Simulation summary

Q: What does r²SCAN+rVV10 give for ordered CdTe0.8S0.2 [No. 160]?
A: The VB1–VB2 splitting is 0.00 eV.

Q: What does r²SCAN give for LaYZr2O7 [No. 74]?
A: The VB1–VB2 splitting is 0.00 eV.

Q: What does r²SCAN give for wurtzite-derived Mg2SbN3?
A: The VB1–VB2 splitting is 0.15 eV.

Q: What does r²SCAN give for InNbO4 [No. 65]?
A: The VB1–VB2 splitting is 0.48 eV.

Task: estimate the r²SCAN result for SrTiGeO5 [No. 15].
Answer: VB1–VB2 splitting 0.00 eV

Q: What does r²SCAN give for BaMg2(PO4)2 [No. 148]?
A: The VB1–VB2 splitting is 0.00 eV.

Task: estimate the r²SCAN result for Na3Cd2AuO6 [C2/m].
Answer: VB1–VB2 splitting 0.14 eV

Task: estimate the r²SCAN+rVV10 result for Tl6TeS2 [P31m].
Answer: VB1–VB2 splitting 0.21 eV